Calculated properties

trigonal gallium phosphide [P3m1], Zn_Ga defect, 1-in-18 doping, with +0.75% equibiaxial strain parallel to (0001)
functional: GGA-PBE
remark: doubtful
energy of substitution: 0.83 eV